Calculated properties

## an O vacancy with added 2 H near the interface of Al2O3 on As-terminated In0.5Ga0.5As(001), 1.0 Å into the amorphous Al2O3 from interface 1, the upper As-terminated (001) face of In0.5Ga0.5As against Al2O3
HISS results
remark: one site in one model; shallow levels aren't counted; includes a wider rearrangement of the stack
charge state with the lowest formation energy at every Fermi level in the In$_{0.5}$Ga$_{0.5}$As gap: 0.00 e